compound & symmetry & case & theory & remark & result \\
\hline
Mo_i in amorphous MgAl$_{2}$O$_{4}$ & - & q = +4, average of the lowest-energy sites of the cells & r2SCAN & this method missed its lab check; a learned potential made the glass & d$_{NN}$ of Mo 1.97 Å \\
SiC & P63mc & Mo on Si's site at the threading edge (a-type) dislocation, 4H polytype, Burgers vector 1/3⟨11-20⟩, line along [0001], glide plane (1-100), lowest core structure found, one defect per 10.1 Å of line & r2SCAN & - & nearest-neighbour distance of Mo in the bulk, charge state 0 2.03 Å; Löwdin atomic charge on Mo in the bulk (q = 0) 0.96 e; local magnetic moment of Mo in the bulk host, charge state 0 (Hirshfeld partitioning) 1.46 μB; relaxation volume Ω$_{rel}$ in the bulk for charge state 0 7.6 Å3 \\